DFT results

| Crystal | Symmetry | System | Method | Remark | Result |
|---|---|---|---|---|---|
| ZnMnO₂F₂ | Cmmm | - | PBEsol+DMFT | - | largest long-lived d-shell local moment in the paramagnetic state 2.890 μB; maximum short-time (τ = 0) d-shell moment 3.034 μB |
| CoIr2Ge4 | C2/m | - | r2SCAN | - | volume 15 Å³ per atom |
| CaCoAgSi₂ | I4̄m2 | - | PBEsol | - | volume 17 Å³ per atom |
| trigonal barium silicide | P3̄m1 | - | LDA | - | near-Fermi-level density of states (DOS, window half-width ≈ 0.2 eV) 0.332 states/eV per atom; avg. Fermi velocity vF 5.694 10⁵ m/s |
| Li2BeSiTe4 | P1 | +4.5% biaxial strain in the (001) plane | PBEsol+D3 | - | average electron effective mass 0.43 m0 |
| Sr₂Pd₂Ag | P4/mbm | - | r2SCAN | without LO-TO splitting | highest optical phonon frequency at Γ 164 cm^-1 |
| ordered PbS₀.₅Se₀.₅ | P3m1 | - | PBEsol | - | volume 33 Å³ per atom |
| CaIn₂As | P4/mmm | - | LAK | - | near-Fermi-level density of states (DOS, window half-width ≈ 0.2 eV) 0.345 states/eV per atom; avg. Fermi velocity vF 8.800 10⁵ m/s |
| Co₂Pt₄AuNi | P4mm | - | EAM (force field) | - | polycrystalline shear modulus in the Voigt-Reuss-Hill approximation 51.12 GPa; aggregate Young's modulus Y (VRH) 142.2 GPa; second-order elastic constant C11 329.1 GPa; second-order elastic constant C12 171.8 GPa; second-order elastic constant C13 197.7 GPa; second-order elastic constant C33 212.1 GPa |
| PtCu3 | Pm-3m | -2% biaxial strain in the (110) plane | TM | doubtful | avg. Fermi velocity vF 5.295 10⁵ m/s |
| Rb₂K₂ZnBi₂ | R3̄m | - | N12 | - | B0 10 GPa |
| H₆SeSBr₂ | R3m | biaxially strained by +0.5% in the (0001) plane | HSE06+D3 | doubtful | orientationally averaged effective hole mass (harmonic average) 0.826 m0 |